Mg_Ta defect at a depth of 3.3 Å in N-terminated ε-TaN(10-11) | rev-vdW-DF2 | z(Mg) − z(top atoms of clean surface): -3.29 Å | off-site displacement of Mg: 0.05 Å | distance between Mg and the closest N atom: 2.05 Å | distance between Mg and the closest Ta atom: 2.96 Å | partial charge on Mg from Bader analysis: 1.58 e | maximal displacement magnitude among host atoms: 0.16 Å